baddeleyite (zirconia), defect pair of a missing Zr atom and a Si-on-Zr substitution, in the lowest-energy configuration along its migration path
functional: HSE06
remark: a rival form or path lies close; not checked against measurements
Ω<sub>rel</sub> for q = -4 with E<sub>F</sub> at the valence-band maximum: 8.2 Å³
relaxation volume at charge -4, Fermi level at the bottom of the conduction band: 10.5 Å³

NbNiAs2 (Pnma), r2SCAN structure, axes b < a < c
functional: LAK
average Fermi velocity: 3.71 ×10⁵ m/s

oxygen–vanadium neutral-atom pair in isolation, b = 0 trajectory on the lowest electronic state found, as a function of relative translational energy
functional: scalar-relativistic ωB97M-V
remark: not checked against measurements
minimum internuclear distance at a collision energy of 1 eV: 1.192 Å
minimum internuclear distance at a collision energy of 3 eV: 1.156 Å
minimum internuclear distance at a collision energy of 10 eV: 1.064 Å
minimum internuclear distance at a collision energy of 30 eV: 0.918 Å
minimum internuclear distance at a collision energy of 100 eV: 0.726 Å
minimum internuclear distance at a collision energy of 300 eV: 0.555 Å

Al<sub>2</sub>NiSc (Cmcm, No. 63), r²SCAN geometry, a < c < b setting
functional: LAK
average Fermi velocity: 5.57 ×10⁵ m/s

amorphous Al<sub>2</sub>O<sub>3</sub> surface at a coverage of 7.2 F atoms per nm², surface Al atom (bonded to 4 O and F, and to N of the adsorbate; 1.7 Å below the adsorbate-free surface's top heavy atom) beside intact adsorbed aniline, at a coverage of 0.90/nm²
functional: r2SCAN+rVV10
remark: one small patch, and a learned potential made the glass; the surface is metastable, as it has a lower form; a bond of the surface opens
smallest bonded Al–O distance: 1.83 Å
maximum bond distance r<sub>max</sub>(Al–O): 2.13 Å
interatomic distance between bonded Al and F atoms: 1.83 Å
surface–adsorbate Al–N bond length: 2.03 Å

amorphous In-Zn oxide (In:Zn = 5:1), O atom (bonded to 3 In; 2.98 Å from the defect) at an O vacancy holding one H (charge -1; as H on metal; the missing O was bonded to 3 In; nearest metals In at 1.9 Å, In at 2.0 Å, In at 2.4 Å, In at 2.7 Å and Zn at 4.0 Å)
functional: r2SCAN
remark: such values missed their lab check; a learned potential made the glass; the structure isn't a minimum in HSE06; it may ionize in a larger cell; metals trap two of the electrons, and in HSE06 such forms are almost never as stable as charge +1; the sign means little, as η is near 1
oxygen-17 quadrupolar coupling C_Q: 4.26 MHz
EFG asymmetry parameter η: 0.98

gas-phase reaction HfCp2(OtBu)2 → HfCp2(OH)(OtBu) + Me2C=CH2
functional: ωB97M(2)//PBE0-D3(BJ)
remark: not checked against measurements
reaction enthalpy ΔH<sub>r</sub> at T = 298 K: 73.8 kJ/mol

an O vacancy in amorphous Ga-Zn oxide (Ga:Zn = 1:5), mean over samples
functional: HISS
remark: a learned potential made the glass; not checked against measurements
effective long-range hopping barrier with the deepest site as energy zero, charge +2: 1.62 eV

SiHI<sub>3</sub>(ads) on NbSi<sub>2</sub>(10-12) with Si termination
functional: detailed balance with unit sticking on r2SCAN+rVV10//rev-vdW-DF2
remark: the same calculation in rev-vdW-DF2 missed its lab check on binding energies; an adsorbate has partly split; some starts fell apart, so it may be short-lived
log10 of the desorption rate constant in s⁻¹ at 200 °C: -0.2
log10 of the desorption rate constant in s⁻¹ at 300 °C: 2.7
log10 of the desorption rate constant in s⁻¹ at 400 °C: 4.8

a-InGaZnO<sub>4</sub> obtained at a quenching rate of 3 K ps⁻¹, In atom (neighbours O at 2.06, 2.06, 2.15, 2.20 and 2.26 Å; nearest metal Ga at 3.17 Å; 2.33 Å from the defect) at an O vacancy (charge +2; the missing O was bonded to 3 In; nearest metals In at 1.9 Å, In at 2.3 Å, In at 2.3 Å, Ga at 3.0 Å and Ga at 3.5 Å)
functional: LAK ΔSCF on r2SCAN geometries
remark: not checked against measurements; a learned potential made the glass; without the cell's charged background, about 0.2 eV higher per unit of positive charge
In 3d core-level shift (CLS) from the mean In binding energy in the pristine film: 0.10 eV

gaseous AuMe(NH3), name: ammine(methyl)gold
functional: ωB97X-D3(BJ)
E<sub>ZPE</sub>: 2.036 eV

the gas-phase reaction Si(SiH3)F3 → SiF3 + SiH3
functional: PBE0-D3(BJ)
bond dissociation energy at 298 K (as an enthalpy): 334.4 kJ/mol
ΔrS(298 K, 1 bar): 161 J/(mol K)